r2SCAN meta-GGA run on Al3GaInAs5 [R3m], zinc-for-indium substitution (ZnIn), substitution level 1/4 finished: substitution energy = 0.34 eV
AM05 run on K2Sb4S7 [C2/c], neutral antimony-on-potassium antisite defect (SbK), 26-site supercell, all Δμ = 0 relative to the elemental phases (remark: doubtful: it includes the strain energy of another functional's geometry) finished: formation energy = 2.92 eV
PET-OMat-S (machine-learned potential) run on InSc2Y3N6 [P2/m], neutral vacant yttrium site (VY) (site 1 of 2), 24-site supercell, all Δμ = 0 relative to the elemental phases finished: formation energy = 8.64 eV
DFT-LDA run on arsenopyrite iron arsenic sulfide (001) surface, 7.8 Å thick layer (remark: doubtful) finished: surface energy = 1.49 J/m2
GGA-PBE run on cesium lead bromide (100) surface [I4/mcm], 12.5 Å thick layer finished: mean distance to the nearest neighbour = 3.095 Å, distance between the film's outermost nuclei = 11.13 Å, shortest distance between two atoms = 2.823 Å
GGA-PBEsol run on Si5Ge2Sn3 [R3m] finished: lattice constant a = 4.110 Å, lattice constant c = 50.49 Å
GGA-PBEsol run on AlGaNP [Pm], germanium-for-nitrogen substitution (GeN) (next to 3 Al and 1 Ga), substitution level 1/8 finished: substitution energy = 2.12 eV
GGA-PBEsol run on Sn4S4SeTe3 [Cm] finished: density of states within about 0.4 eV of the Fermi level = 0.221 states/eV per atom